DFT results

Compound, Symmetry, Method, Result
Au5 Sn1, P-1, r2SCAN, density of states at the Fermi energy including spin-orbit interaction 0.33 per eV per atom
BaCaZn2Ga2, P-3m1, r2SCAN, magnitude of e²qQ/h at the Ca site 1.25 MHz; maximum calcium nuclear quadrupole resonance (NQR) frequency 0.267 MHz; main component Vzz of the EFG tensor at Zn 5.81 ×10²¹ V/m²; quadrupole asymmetry parameter for zinc 0.00; magnitude of e²qQ/h at the Zn site 17.1 MHz; maximum zinc nuclear quadrupole resonance (NQR) frequency 5.14 MHz
Fe1 H6 Pa1, R-3m, r2SCAN, energy separation to the next valence band of the same spin 1.34 eV
Cu2MgV2O8, C2/m, r2SCAN+U, largest spin magnetic moment in an atom-centered sphere 0.72 Bohr magnetons; stabilization energy of the best altermagnetic state over the best competing magnetic state -7.2 meV per magnetic atom